{"formula": "TlSnBi", "sg": "No. 107", "xc": "MACE-MPA-0 (machine-learned potential)", "remark": "without LO-TO splitting", "maximum zone-center phonon frequency (no LO-TO splitting) [cm⁻¹]": 84}
{"formula": "AuPb", "sg": "No. 194", "xc": "r²SCAN", "cell volume per atom [Å³/atom]": 25}
{"formula": "MgHgBeS3", "sg": "No. 156", "xc": "DFT-LDA", "cell volume per atom [Å³/atom]": 20}
{"formula": "CuIn2S4", "sg": "No. 186", "xc": "rev-vdW-DF2", "cell volume per atom [Å³/atom]": 22}